DFT results

Within PBEsol ΔSCF on HSE06 geometries, a Hf atom (bonded to 6 O at 1.98 to 2.41 Å and 2 F at 2.09 to 2.35 Å; bonded to the added F; 1.4 Å into the orthorhombic Hf0.5Zr0.5O2 from the interface) at an O vacancy with added 2 F (charge +2; 0.3 Å into the orthorhombic Hf0.5Zr0.5O2 from the interface) in a stack of Hf$_{0.5}$Zr$_{0.5}$O$_2$ (orthorhombic, (100) orientation) on SiO$_2$ (amorphous) (remark: atoms' shifts narrowly missed their lab check; one small model of the interface; the alloy is an ordered stand-in; the defect has rebonded away from its first site; the frozen core made Hf's shifts 21% too large in test molecules) is found to have a Hf 4f core-level binding-energy shift relative to the mean line inside the defect-free orthorhombic Hf$_{0.5}$Zr$_{0.5}$O$_2$ of 1.23 eV, a ΔE$_{IS}$(Hf 4f) relative to the mean line in defect-free o-Hf$_{0.5}$Zr$_{0.5}$O$_2$ of 1.09 eV and a final-state part of the Hf 4f CLS vs. the mean line in the interior of defect-free o-Hf$_{0.5}$Zr$_{0.5}$O$_2$ of 0.14 eV.
Within r2SCAN ΔSCF, Ta on Hf's site next to interstitial H in HfZrO4 (Pc) (polar orthorhombic phase, Hf and Zr in alternate (001) planes, charge -2, atom: Hf with 7 O at 2.07 to 2.33 Å and 1 H at 2.11 Å, 2.1 Å from the defect) (remark: such values missed their lab check, which had only other elements; the frozen core may make Hf's shifts 10 to 20% too large) is found to have a Hf 4f core-level shift relative to the perfect crystal of -0.69 eV, an initial-state contribution to the Hf 4f core-level shift relative to the perfect crystal of -0.29 eV and a core-hole screening component of the hafnium 4f XPS chemical shift vs. the defect-free crystal of -0.40 eV.
Within HSE06 ΔSCF, a Hf atom (bonded to 1 H at 1.95 Å and 7 O at 2.02 to 2.35 Å; bonded to the added H; 1.0 Å into the orthorhombic HfO2 from the interface) at interstitial H (charge -1; 1.1 Å into the orthorhombic HfO2 from the interface) in a stack of HfO$_2$ (orthorhombic, (100) orientation) on SiO$_2$ (amorphous) (remark: atoms' shifts narrowly missed their lab check; one small model of the interface; the frozen core made Hf's shifts 21% too large in test molecules) is found to have a Hf 4f core-level binding-energy shift relative to the mean line inside the defect-free orthorhombic HfO$_2$ of -0.61 eV.